formula; case; functional; remark; result
Zr(N(CH3)2)3 adsorbed on Al-terminated D023-ZrAl3(110); -; rev-vdW-DF2; -; "net Bader charge on the adsorbate -0.41 e; work function change on adsorption (one adsorbate per 2.45 nm²) -0.77 eV; highest harmonic wavenumber of the adsorbate 2992 cm-1"
PH2 on Al/Cu-terminated η2-CuAl(001) (axis setting b < c < a); -; rev-vdW-DF2; -; "net Bader charge on the adsorbate -0.79 e; work function change on adsorption (one adsorbate per 1.23 nm²) -0.09 eV; highest harmonic wavenumber of the adsorbate 2293 cm-1"
SiH2Cl2 adsorbed on Ni-terminated δ-Ni2Si(100) (axes b < a < c) precovered with 22.9 Ni per nm²; in-plane cell area 1.05 nm²; rev-vdW-DF2; "an adsorbed state may be short-lived; it may split as it lands"; "net Bader charge on the adsorbate 0.02 e; work function change on adsorption -0.84 eV; highest harmonic wavenumber of the adsorbate 2217 cm-1"
TiCl4 adsorbed on Al-terminated γ-TiAl(110) precovered with 6.6 C2H5 per nm²; in-plane cell area 1.37 nm²; rev-vdW-DF2; "the surface itself rearranges; the program warned about an electronic state; an adsorbed state may be short-lived; may include a further rebuilding of the surface"; "net Bader charge on the adsorbate -0.21 e; work function change on adsorption 0.64 eV; highest harmonic wavenumber of the adsorbate 480 cm-1"
Al(CH3)2/RhAl(110) adsorption system (Al/Rh-terminated, 9.9 Al/nm² preadsorbed); in-plane cell area 1.01 nm²; rev-vdW-DF2; -; "net Bader charge on the adsorbate 0.33 e; work function change on adsorption -0.11 eV; highest harmonic wavenumber of the adsorbate 2991 cm-1"
SiH2Cl adsorbed on Si-terminated Mo3Si(110) precovered with 8.9 Cl per nm²; in-plane cell area 1.35 nm²; rev-vdW-DF2; -; "net Bader charge on the adsorbate 0.17 e; work function change on adsorption 0.02 eV; highest harmonic wavenumber of the adsorbate 2195 cm-1"
CH3 on Si-terminated NiSi2(111) with 7.8 preadsorbed CO per nm²; in-plane cell area 1.15 nm²; rev-vdW-DF2; "the surface itself rearranges; the layer rearranges into a lower form than its reference; the layer has a lower arrangement that the search missed; the layer is metastable"; "net Bader charge on the adsorbate -0.59 e; work function change on adsorption -0.09 eV; highest harmonic wavenumber of the adsorbate 3031 cm-1"
HfI4 adsorbed on Si(111), with one H on each top Si atom; coverage 0.87 per nm², intact; r2SCAN+rVV10; -; "net Bader charge on the adsorbate 0.02 e; vacuum level shift on adsorption -0.04 eV"
SiH4 adsorbate on Ir(111) with a preadsorbed Me-amd density of 2.5 nm⁻²; 1.61 nm² cell, Me-amd: N,N'-dimethylacetamidinate; rev-vdW-DF2; "a pose with a barely broken bond is lower; an adsorbed state may be short-lived; only a state on top of the layer, and a chemisorbed one may have been missed; it may split as it lands"; "net Bader charge on the adsorbate -0.01 e; work function change on adsorption 0.10 eV; highest harmonic wavenumber of the adsorbate 2173 cm-1"
WCl5 on clean Ni(111); adsorbed as the whole molecule, 1.20 per square nanometre; r2SCAN+rVV10; -; "net Bader charge on the adsorbate -0.93 e; work function change on adsorption 0.57 eV; magnitude of the adsorbate's Hirshfeld spin moment 1.18 μB"
Al(C2H5) adsorbed on Al-terminated NiAl(100); -; rev-vdW-DF2; -; "net Bader charge on the adsorbate 0.27 e; work function change on adsorption (one adsorbate per 1.0 nm²) 0.16 eV; highest harmonic wavenumber of the adsorbate 2983 cm-1"
Ru(tmm)(CO)3 adsorbed on Al-terminated RuAl(100) precovered with 14.9 Al per nm²; 1.61 nm² cell, tmm: trimethylenemethane; rev-vdW-DF2; "the surface itself rearranges; an adsorbed state may be short-lived; the layer is metastable"; "net Bader charge on the adsorbate -7.19 e; work function change on adsorption 0.02 eV"
HCOOH on the (321) surface of molybdenum precovered with 7.2 chlorine atoms per nm²; in-plane cell area 1.11 nm²; rev-vdW-DF2; the layer rearranges into a higher form than its reference, and a lower one may exist; "net Bader charge on the adsorbate -0.95 e; work function change on adsorption -0.07 eV; highest harmonic wavenumber of the adsorbate 3232 cm-1"
adsorbed atomic H on Si-terminated NbSi2(10-12) precovered with 9.1 × 10¹⁴ Cl atoms/cm²; in-plane cell area 1.53 nm²; rev-vdW-DF2; "the surface itself rearranges; the layer rearranges into a lower form than its reference; the layer has a lower arrangement that the search missed; the search may have missed a lower arrangement of the layer; may include a further rebuilding of the surface"; "net Bader charge on the adsorbate -0.45 e; work function change on adsorption -0.05 eV; highest harmonic wavenumber of the adsorbate 1502 cm-1"
Ni(CH2CHCH2)Cp adsorbed on Ni/Si-terminated NiSi(111) precovered with 2.6 H per nm²; in-plane cell area 1.16 nm²; rev-vdW-DF2; -; "net Bader charge on the adsorbate -0.63 e; work function change on adsorption -0.80 eV; highest harmonic wavenumber of the adsorbate 3154 cm-1"
RuO4 on clean Al(111); adsorbed as the whole molecule, 0.91 per square nanometre; r2SCAN+rVV10; "at best metastable, as a reacted form is lower in r2SCAN+rVV10; some Bader basins are ill defined"; net Bader charge on the adsorbate -2.49 e
TiCp(NMe2)3 adsorbed on bare C54-TiSi2(001); coverage 0.64 per nm², intact; r2SCAN+rVV10; "partly dissociated, with a bond stretched by over 18%; the thin slab distorts; the surface is metastable, as it has a lower form; at best metastable, as a reacted form is lower in r2SCAN+rVV10; a bond of the surface opens; some Bader basins are ill defined"; net Bader charge on the adsorbate -0.33 e
CH3 adsorbed on Si-terminated IrSi(011) (axes b < a < c) precovered with 8.9 CH3 per nm²; in-plane cell area 1.57 nm²; rev-vdW-DF2; the layer has a lower arrangement that the search missed; "net Bader charge on the adsorbate -0.17 e; work function change on adsorption -0.05 eV; highest harmonic wavenumber of the adsorbate 3125 cm-1"
CO2 on hydroxylated β-Ga2O3(010) with 5.8 nm⁻² terminal and 5.8 nm⁻² bridging OH; adsorbed as the whole molecule, 0.73 per square nanometre; r2SCAN+rVV10; -; "net Bader charge on the adsorbate -0.02 e; vacuum level shift on adsorption 0.00 eV"
adsorbed CHCCHCCHC on Rh(100); -; rev-vdW-DF2; -; "net Bader charge on the adsorbate -0.88 e; work function change on adsorption (one adsorbate per 1.16 nm²) -0.57 eV; highest harmonic wavenumber of the adsorbate 3006 cm-1"
adsorbed CH3NC(CH2)N on θ-CuAl2(101) with mixed Al/Cu termination; -; rev-vdW-DF2; -; "net Bader charge on the adsorbate -2.38 e; work function change on adsorption (one adsorbate per 1.41 nm²) -0.34 eV; highest harmonic wavenumber of the adsorbate 3163 cm-1"
HfNF2/HfN(100) with mixed Hf/N termination; -; rev-vdW-DF2; -; "net Bader charge on the adsorbate -0.95 e; work function change on adsorption (one adsorbate per 1.03 nm²) 0.35 eV; highest harmonic wavenumber of the adsorbate 760 cm-1"
CoCl adsorbed on Si-terminated CoSi2(111) precovered with 9.0 Cl per nm²; in-plane cell area 1.12 nm²; rev-vdW-DF2; "the surface itself rearranges; the layer rearranges into a higher form than its reference, and a lower one may exist; may include a further rebuilding of the surface"; "net Bader charge on the adsorbate -0.38 e; work function change on adsorption -0.23 eV; highest harmonic wavenumber of the adsorbate 400 cm-1"
CH3 adsorbed on Al/Co-terminated CoAl(110) precovered with 17.6 Co per nm²; 0.91 nm² cell; rev-vdW-DF2; -; "net Bader charge on the adsorbate -0.37 e; work function change on adsorption -0.39 eV; highest harmonic wavenumber of the adsorbate 2846 cm-1"
(CH3)3CNH2* on C2H5-precovered Ru(0001), 4.9 C2H5 nm⁻²; in-plane cell area 1.02 nm²; rev-vdW-DF2; "the layer rearranges into a higher form than its reference, and a lower one may exist; the layer has a lower arrangement that the search missed; the search may have missed a lower arrangement of the layer"; "net Bader charge on the adsorbate 0.09 e; work function change on adsorption -0.33 eV; highest harmonic wavenumber of the adsorbate 3389 cm-1"
TiO(CH3CH(CH3)O)2 adsorbed on N/Ti-terminated TiN(100); -; rev-vdW-DF2; -; "net Bader charge on the adsorbate -0.54 e; work function change on adsorption (one adsorbate per 1.34 nm²) -0.33 eV; highest harmonic wavenumber of the adsorbate 3012 cm-1"
SiH3SiH2SiH2 adsorbed on Ru/Si-terminated CsCl-type RuSi(110) precovered with 12.3 F per nm²; 0.97 nm² cell; rev-vdW-DF2; "the surface itself rearranges; the layer rearranges into a lower form than its reference; an adsorbate has partly split; an adsorbed state may be short-lived; the layer has a lower arrangement that the search missed; may include a further rebuilding of the surface"; "net Bader charge on the adsorbate 0.93 e; work function change on adsorption -0.71 eV; highest harmonic wavenumber of the adsorbate 2198 cm-1"
SiF2I/HfSi(210) (Si termination, lattice parameters b < c < a); -; rev-vdW-DF2; -; "net Bader charge on the adsorbate -0.77 e; work function change on adsorption (one adsorbate per 1.07 nm²) 0.50 eV; highest harmonic wavenumber of the adsorbate 817 cm-1"
AlH3(N(CH3)3) adsorbed on Al/Sc-terminated Al3Sc(111) precovered with 5.2 I per nm²; in-plane cell area 1.16 nm²; rev-vdW-DF2; the layer rearranges into a higher form than its reference, and a lower one may exist; "net Bader charge on the adsorbate -0.14 e; work function change on adsorption -1.00 eV; highest harmonic wavenumber of the adsorbate 3052 cm-1"
Si2H6 adsorbed on the Br-precovered (6.5 nm⁻²), Si-terminated (112) surface of tetragonal MoSi2; in-plane cell area 1.24 nm²; rev-vdW-DF2; "the surface itself rearranges; the layer has a lower arrangement that the search missed"; "net Bader charge on the adsorbate 0.00 e; work function change on adsorption -0.01 eV; highest harmonic wavenumber of the adsorbate 2162 cm-1"
BCl3 adsorbed on bare rutile-phase GeO2(110); adsorbed as the whole molecule, 0.93 per square nanometre; r2SCAN+rVV10; at best metastable, as a reacted form is lower in r2SCAN+rVV10; "net Bader charge on the adsorbate 0.09 e; vacuum level shift on adsorption -0.67 eV"
Ni(cyclo[CCHCHCHCH]) on the Al-terminated Ni2Al3(10-11) surface; -; rev-vdW-DF2; -; "net Bader charge on the adsorbate -2.42 e; work function change on adsorption (one adsorbate per 1.21 nm²) 0.02 eV; highest harmonic wavenumber of the adsorbate 3141 cm-1"